crystal & space group & functional & computed VBM–CBM gap [eV] \\
\hline
RbAuS (rubidium gold sulfide) & Cmcm & DD-r2SCANH with spin-orbit coupling & 3.6 \\